Computed values

formula, space group, theory, result
strontium manganese plutonium nitride (SrMnPu2N4), "Cmcm, No. 63", DFT-r2SCAN, EFG Vzz (Sr) -3.75 ×10²¹ V/m²; EFG asymmetry (Sr) 0.19; magnitude of the Sr quadrupole coupling constant 27.7 MHz; highest-frequency Sr NQR line 4.60 MHz; EFG Vzz (Mn) -3.13 ×10²¹ V/m²; EFG asymmetry (Mn) 0.87
Sc2MnGa8 intermetallic, "P4/mmm, No. 123", DFT-r2SCAN, atomic volume 16.7 Å^3/atom